DFT results

Within LAK on r²SCAN geometries, an O atom (bonded to 2 In and 1 Ga at 1.81 to 2.15 Å) in a-InGaZnO4 (cooling rate 3 K/ps) (quenched, defect-free, sample ID 2) (remark: such values missed their lab check; a learned potential made the glass) is found to have a ¹⁷O C_Q of 5.39 MHz.